compound	space group	case	method	remark	result
α-quartz SiO2(10-10) bearing 7.6 vicinal Si-OH per nm²	-	C atom (in C5H16NSi, which has no bond to the surface; bonded to 3 H and Si; C-Si 1.85 Å; one of 2 alike) of reacted SiMe3(NMe2) (turned into C5H16NSi (with H from the slab, with no bond to the surface)), coverage 0.76 per nm²	r2SCAN ΔSCF on r2SCAN+rVV10 geometries	its lab check passed, but had no case like this; other products may be lower	core-level C 1s binding energy (from the vacuum level of the adsorbate-free surface, calibrated to one measured line) 290.43 eV
rutile GeO2	P42/mnm	N on O's site next to interstitial H, charge 0, Cs symmetry, local vibrational mode: the highest of 3, mainly a stretch of N-H	PBEsol at r2SCAN's lattice	-	harmonic wavenumber 3216 cm-1
amorphous gallium-zinc oxide (1:5 Ga:Zn)	-	O atom (bonded to 1 Ga and 3 Zn; 2.86 Å from the defect) at an O vacancy holding one H (charge +1; as H on metal; the missing O was bonded to 4 Zn; nearest metals Zn at 1.8 Å, Zn at 1.9 Å, Zn at 2.6 Å, Zn at 2.7 Å and Zn at 3.1 Å)	LAK on r2SCAN geometries	such values missed their lab check; a learned potential made the glass	quadrupole coupling C_Q of ¹⁷O 3.60 MHz
OH-terminated amorphous InGaZnO4 (6.9 OH nm⁻²)	-	band of the Si-H stretch of SiH2 bonded to N and O (the higher in wavenumber of 2 such; one mode per cell) at the reacting site before the step O-SiH2(NHtBu)* + H2O → O-SiH2(OH)* + tBuNH2 (earlier: SiH2(NHtBu)2 binds at O-H and loses NHtBu as tBuNH2), 1.2 nm² cell	DFT-PBEsol	not checked against measurements; one small patch, and a learned potential made the glass; rough, from few k-points	infrared intensity (per cell, summed over both in-plane directions) 53 km/mol